First-principles data

the Zr₂N₂O (010) surface [C2/m, #12] (4.3 Å thick film) was studied in HSE12s, where its calculated direct gap Eg,dir equals 3.570 eV.